Simulation summary

With r²SCAN, we obtain for Nb8Al (Fmmm) a formation energy of -0.06 eV per atom. Calculations on tetragonal Mn₅Ta₄Ti (P4/mmm) with r²SCAN yield a formation energy of -0.12 eV per atom. With r²SCAN, we obtain for cubic ZnRhFeTa (F-43m) a formation energy of -0.28 eV per atom. Calculations on monoclinic ThCe₂Rb₃Se₆ (C2/m) with r2SCAN+rVV10 yield a formation energy of -1.94 eV per atom. Calculations on triclinic C₁₂H₁₂HgI₂N₂ (P-1) with r2SCAN+rVV10 yield a formation energy of -0.07 eV per atom. Calculations on triclinic AuCu₂F₈ (P-1) with r2SCAN+U+rVV10 yield a formation energy of -1.46 eV per atom. With r²SCAN, we obtain for orthorhombic Rh₂Cr (Cmcm) a formation energy of -0.11 eV per atom. With r2SCAN+rVV10, we obtain for monoclinic Nb₄AgP₂S₂₀ (C2/c) a formation energy of -0.68 eV per atom. Calculations on orthorhombic CuCo₂Hf₃ (Cmmm) with r²SCAN yield a formation energy of -0.30 eV per atom. Calculations on Ba2Au (P-3m1) with r2SCAN+rVV10 yield a formation energy of -0.51 eV per atom. Calculations on monoclinic InPbNaTe₃ (P2₁/m) with r2SCAN+rVV10 yield a formation energy of -0.57 eV per atom. With r²SCAN, we obtain for rhombohedral Fe₃Ge₂ (R-3m) a formation energy of -0.04 eV per atom.